formula & space group & method & result \\
\hline
orthorhombic PrCoGa & Pnma, No. 62 & r2SCAN meta-GGA & field gradient Vzz (Co) -1.33 ×10²¹ V/m²; field gradient's asymmetry (Co) 0.95; quadrupole coupling size (Co) 13.5 MHz; highest NQR line (Co) 2.62 MHz; field gradient Vzz (Ga) -4.24 ×10²¹ V/m²; field gradient's asymmetry (Ga) 0.79 \\
orthorhombic TiTa$_{14}$Ru & Cmmm, No. 65 & r2SCAN meta-GGA & field gradient Vzz (Ti) 2.61 ×10²¹ V/m²; field gradient's asymmetry (Ti) 0.44; quadrupole coupling size (Ti) 15.6 MHz; highest NQR line (Ti) 3.27 MHz; field gradient Vzz (Ru) 0.86 ×10²¹ V/m²; field gradient's asymmetry (Ru) 0.54 \\
tetragonal ScHf$_3$Ga$_{12}$ & P4mm, No. 99 & r2SCAN meta-GGA & field gradient Vzz (Sc) 0.62 ×10²¹ V/m²; field gradient's asymmetry (Sc) 0.00; quadrupole coupling size (Sc) 3.30 MHz; highest NQR line (Sc) 0.707 MHz \\
monoclinic KAg$_2$AsSe$_3$S & Cm, No. 8 & r2SCAN+rVV10 & field gradient Vzz (As) 1.66 ×10²¹ V/m²; field gradient's asymmetry (As) 0.56; quadrupole coupling size (As) 12.5 MHz; highest NQR line (As) 6.56 MHz; field gradient Vzz (S) 19.1 ×10²¹ V/m²; field gradient's asymmetry (S) 0.51 \\
triclinic C$_{14}$H$_{13}$BClF$_2$N$_3$O & P$\bar{1}$, No. 2 & r2SCAN+rVV10 & field gradient Vzz (B) -0.23 ×10²¹ V/m²; field gradient's asymmetry (B) 0.29; quadrupole coupling size (B) 0.224 MHz; highest NQR line (B) 0.114 MHz; field gradient Vzz (O) 14.0 ×10²¹ V/m²; field gradient's asymmetry (O) 0.33 \\
SrCu5In & I-4m2 & r2SCAN meta-GGA & field gradient Vzz (Sr) -3.43 ×10²¹ V/m²; field gradient's asymmetry (Sr) 0.00; quadrupole coupling size (Sr) 25.3 MHz; highest NQR line (Sr) 4.21 MHz; field gradient Vzz (In) -1.70 ×10²¹ V/m²; field gradient's asymmetry (In) 0.00 \\
orthorhombic LiSr$_4$Ag$_3$ & Pmm2, No. 25 & r2SCAN meta-GGA & field gradient Vzz (Li) 0.08 ×10²¹ V/m²; field gradient's asymmetry (Li) 0.94; quadrupole coupling size (Li) 0.078 MHz; highest NQR line (Li) 0.044 MHz \\
cubic Ti$_6$Ni$_7$Ga$_{16}$ & Fm$\bar{3}$m, No. 225 & r2SCAN meta-GGA & field gradient Vzz (Ti) 3.45 ×10²¹ V/m²; field gradient's asymmetry (Ti) 0.00; quadrupole coupling size (Ti) 20.6 MHz; highest NQR line (Ti) 4.42 MHz \\